compound, space group, theory, bulk modulus B [GPa]
In₂SeBr₆, No. 87, DFT-PBEsol, 19
Y₃CuZrS₇, No. 186, PET-MAD-S 1.6 (machine-learned potential), 70
YAgOSe, No. 129, MACE-MPA-0 (machine-learned potential), 63
Hf₃Al₅B, No. 155, PET-OMat-S (machine-learned potential), 117
LiHfRhPb, No. 216, DFT (LDA), 141
Sc₂ZrMg, No. 25, DFT-PBEsol, 60
In₇Sn₂, No. 162, DFT-HSE06, 43
Ta2Nb3V, R-3m, DFT-HSE06, 201